DFT results

CuAu-ordered AlGaN2 [P-4m2] / DFT (PBE) / volume: 11.2 Å³ per atom
ordered In0.5Ga0.5S0.5Se0.5 [P3m1, #156], 2D slab, 2 layers / r2SCAN+D3(BJ) (remark: doubtful) / ionization energy: 6.43 eV
ScCuSi [P31m, #157], neutral Cu_Si (next to 3 Cu and 6 Sc), 27-atom cell, from the pure elements / DFT (PBEsol) / formation energy: 2.07 eV
rutile SnO2 [P42/mnm], (001) surface, 4.8 Å film / vdW-DF-cx (remark: doubtful: it includes the strain energy of another functional's geometry) / surface energy: 2.26 J/m²
ordered Na0.25Li0.75H [Pm-3m, #221] / DFT (PBEsol) / volume: 9.6 Å³ per atom
BeZn2S3 [P3m1, #156], (11-20)-oriented surface, 7.3 Å film / HSE06@PBE / electron affinity: 2.84 eV
HfSiO4 [Cmmm, #65], neutral O_i, 24-atom cell, from the pure elements / DFT (PBEsol) / formation energy: 2.48 eV
Ge2Si [Imma, #74], Bi_Ge (next to 4 Ge), 1 in 20 / DFT (PBE) / calculated widest gap near the Fermi level: 0.346 eV / calculated gap between filled and empty levels: 0.000 eV
RuCuAl4 [R-3m, #166], neutral Cu_Ru, 24-atom cell, from the pure elements / DFT-LDA (remark: doubtful: it includes the strain energy of another functional's geometry) / formation energy: 0.34 eV
GaAl4PSb4 [R3m] / DFT (PBEsol) / lattice constant a: 4.256 Å / lattice constant c: 52.17 Å / density: 4.234 g/cm³ / mean distance to the nearest neighbour: 2.570 Å / shortest distance between two atoms: 2.376 Å
NaCoF4 [Cmmm, #65], O_F (next to 1 Co), 12.5% O / DFT (PBEsol) / lattice constant a: 6.826 Å / lattice constant b: 7.111 Å / lattice constant c: 3.111 Å / mean distance from the doped site to its nearest neighbour: 1.607 Å / change in volume per atom: -1.346 %
HgInGaTe4 [I-4, #82] / WC / formation energy: -0.27 eV per atom
Ni3Ga [Pm-3m, #221] / PBE+D2 / calculated band gap: 0.00 eV; vs experimental value: band gap = 0 eV (Cu3Au type, a metal, no gap)
rock-salt LaAs [Fm-3m], neutral As vacancy, 32-atom cell / r2SCAN meta-GGA / density of states within about 0.4 eV of the Fermi level: 0.274 states/eV per atom
Ba3Ta2O8 [R-3m, #166] / SevenNet-l3i5+D3(BJ) (machine-learned potential) / formation energy: -3.01 eV per atom
BeZn2S2Te [Imm2], (010) surface, 5.9 Å film / r2SCAN meta-GGA / ionization energy: 5.07 eV